Simulation summary

Task: estimate the PBEsol ΔSCF on r²SCAN+rVV10 geometries result for a C atom (in CH3; bonded to 3 H, and to Si of the surface) of reacted GaMe3 (split into C2H6ClGa (with Cl from the slab, with no bond to the surface) and CH3 (on Si)) on chlorine-passivated Si(100)-2×1 surface with a single Cl on every dimer atom (0.85 nm⁻² coverage) (remark: its lab check passed, but had no case like this; other products may be lower).
Answer: binding energy Eb of the carbon 1s level with respect to the vacuum level of the surface without adsorbates (calibrated to one measured line) 289.28 eV

Task: estimate the r²SCAN ΔSCF on r²SCAN+rVV10 geometries result for a C atom (in C2H6Al; bonded to 3 H and Al; one of 2 alike) of reacted AlMe3 (split into C2H6Al (on O) and CH3 (on Si)) on am-SiO₂ with a surface concentration of 4.1 Si-CH₃ moieties per nm² (0.69 nm⁻² coverage) (remark: its lab check passed, but had no case like this; one small patch, and a learned potential made the glass; other products may be lower).
Answer: binding energy Eb of the carbon 1s level with respect to the vacuum level of the surface without adsorbates (calibrated to one measured line) 288.96 eV

Q: What does r²SCAN ΔSCF on r²SCAN+rVV10 geometries give for a C atom (bonded to 3 H and N; one of 6 alike) of intact adsorbed Al(NMe2)3 on Al₂O₃ (amorphous, 7.2 surface OH per nm²) (0.90 nm⁻² coverage) (remark: its lab check passed, but had no case like this; one small patch, and a learned potential made the glass; the surface is metastable, as it has a lower form; at best metastable, as a reacted form is lower; a bond of the surface opens)?
A: The binding energy Eb of the carbon 1s level with respect to the vacuum level of the surface without adsorbates (calibrated to one measured line) is 290.69 eV.

Task: estimate the PBEsol ΔSCF on r²SCAN+rVV10 geometries result for a C atom (bonded to 4 F) of gaseous carbon tetrafluoride (CF4) (isolated, in vacuum).
Answer: C 1s core ionization energy (vacuum-level reference, calibrated using one measured peak) 301.40 eV and ΔEB(C 1s) relative to C bound to 4 H in CH₄(g) 10.56 eV

Q: What does PBEsol ΔSCF on r²SCAN+rVV10 geometries give for a C atom (in C9H24HfN3; bonded to 2 H, N and C; one of 3 alike) of the adsorbed product of the step O-H* + Hf(NEtMe)4 → O-Hf(NEtMe)3* + HNEtMe on OH-terminated m-HfO₂(-111) (terminal OH: 2.3 nm⁻², bridging OH: 2.3 nm⁻²) (0.76 nm⁻² coverage) (remark: its lab check passed, but had no case like this; the product may have lower forms)?
A: The binding energy Eb of the carbon 1s level with respect to the vacuum level of the surface without adsorbates (calibrated to one measured line) is 290.33 eV.

Q: What does r²SCAN ΔSCF on r²SCAN+rVV10 geometries give for a C atom (in C2H5; bonded to 3 H and C) of reacted AlEt3 (split into C4H10Al (on O) and C2H5 (on Ga)) on amorphous InGaZnO4 with 6.9 OH per nm² (coverage 0.86 per nm²) (remark: its lab check passed, but had no case like this; one small patch, and a learned potential made the glass; the surface is metastable, as it has a lower form; other products may be lower)?
A: The binding energy Eb of the carbon 1s level with respect to the vacuum level of the surface without adsorbates (calibrated to one measured line) is 289.68 eV.

Q: What does PBEsol ΔSCF on r²SCAN+rVV10 geometries give for a C atom (bonded to H and 2 C, and to Mo of the surface; C-C 1.44 to 1.47 Å, C-surface Mo 2.15 Å) of intact adsorbed thiophene on clean Mo(110) (0.89 nm⁻² coverage) (remark: its lab check passed, but had no case like this; at best metastable, as a reacted form is lower)?
A: The C 1s core-level binding energy relative to EF (calibrated against one experimental peak) is 284.15 eV.

Task: estimate the PBEsol ΔSCF on r²SCAN+rVV10 geometries result for a C atom (in C2H2F3O2; bonded to H, 2 O and C) of reacted CF3COOH (turned into C2H2F3O2 (with H from the slab, on Ru)) on H_fcc/Ru(0001) at θ_H = 1 (0.99 nm⁻² coverage) (remark: its lab check passed, but had no case like this; other products may be lower).
Answer: C 1s core-level binding energy relative to EF (calibrated against one experimental peak) 287.92 eV

Q: What does r²SCAN ΔSCF on r²SCAN+rVV10 geometries give for a C atom (in C2H5; bonded to 3 H and C) of reacted ZnEt2 (split into C2H5Zn (on Ni and Si) and C2H5 (on Si)) on bare NiSi(010), in the setting Pnma, whose b is the shortest axis (coverage 0.44 per nm²) (remark: its lab check passed, but had no case like this; the thin slab distorts; the surface is metastable, as it has a lower form; other products may be lower)?
A: The C 1s core-level binding energy relative to EF (calibrated against one experimental peak) is 284.28 eV.

Q: What does HSE06 ΔSCF on r²SCAN+rVV10 geometries give for a C atom (in C4H8O; bonded to H, O and C, and to N of the surface) of reacted butanal (turned into C4H10NO (with NH2 from the slab, on Si)) on β-Si₃N₄(0001) (6.0 NH₂/nm², 6.0 NH/nm²) (0.67 nm⁻² coverage) (remark: its lab check passed, but had no case like this; other products may be lower)?
A: The binding energy Eb of the carbon 1s level with respect to the vacuum level of the surface without adsorbates (calibrated to one measured line) is 291.50 eV.

Q: What does RPBE ΔSCF on r²SCAN+rVV10 geometries give for a C atom (bonded to 3 C and Ru; one of 2 alike) of intact adsorbed Ru(EtCp)2 on Ir(111)-(2×2) with 0.25 ML of O in fcc sites (0.98 nm⁻² coverage) (remark: its lab check passed, but had no case like this; partly dissociated, with a bond stretched by over 18%; the hole is probably overscreened in this small cell)?
A: The C 1s core-level binding energy relative to EF (calibrated against one experimental peak) is 285.02 eV.

Q: What does r²SCAN ΔSCF on r²SCAN+rVV10 geometries give for a C atom (bonded to H and 2 C, and to 2 W of the surface; one of 2 alike) of intact adsorbed thiophene on clean W(110) (0.88 nm⁻² coverage) (remark: its lab check passed, but had no case like this; at best metastable, as a reacted form is lower)?
A: The C 1s core-level binding energy relative to EF (calibrated against one experimental peak) is 284.39 eV.

Q: What does r²SCAN ΔSCF on r²SCAN+rVV10 geometries give for a C atom (bonded to O and Cr; one of 4 alike) of intact adsorbed Cr(CO)6 on clean NiAl(110) surface (1.08 nm⁻² coverage) (remark: its lab check passed, but had no case like this; at best metastable, as a reacted form is lower)?
A: The C 1s core-level binding energy relative to EF (calibrated against one experimental peak) is 286.30 eV.

Q: What does PBEsol ΔSCF on r²SCAN+rVV10 geometries give for a C atom (in C2H6In; bonded to 3 H and In; one of 2 alike) of reacted InMe3 (split into C2H6In (on Ge) and CH3 (on Ge)) on clean (100) surface of germanium with p(2×2) ordering of buckled dimers (0.78 nm⁻² coverage) (remark: its lab check passed, but had no case like this; other products may be lower)?
A: The binding energy Eb of the carbon 1s level with respect to the vacuum level of the surface without adsorbates (calibrated to one measured line) is 288.51 eV.

Q: What does PBEsol ΔSCF on r²SCAN+rVV10 geometries give for a C atom (in CF; bonded to F, and to 3 Al of the surface) of reacted CF2 (split into CF (on Al) and F (on Al)) on bare Al(111) (coverage 0.91 per nm²) (remark: its lab check passed, but had no case like this; other products may be lower)?
A: The C 1s core-level binding energy relative to EF (calibrated against one experimental peak) is 283.92 eV.